Computed values

Calculations on LuScNb2Si2 (Pmma) with r2SCAN+SOC (remark: doubtful: it includes the strain energy of another functional's geometry) yield an E − E(P4mm ordering) of 1.268 meV atom⁻¹. With DFT (r2SCAN), we obtain for K2Mg2SbBi (#119) an E − E(P4mm ordering) of -0.323 meV atom⁻¹.